Calculated properties

Compound & Symmetry & System & Method & Remark & Excess volume per unit fault area, ΔV/A [Å] \\
\hline
Sc & P63/mmc & I2 stacking fault on (0001) & r2SCAN & rough & 0.11 \\